Calculated properties

| Crystal | Case | Functional | Si self-force constant along the softest principal axis [eV/Å²] | Intermediate principal on-site spring constant k_mid of silicon [eV/Å²] | Largest eigenvalue of the on-site force-constant matrix of Si [eV/Å²] |
|---|---|---|---|---|---|
| c-In₂O₃ | Si interstitial (Siᵢ), in the q = +4 charge state | HSE06 | 43.7 | 48.3 | 51.1 |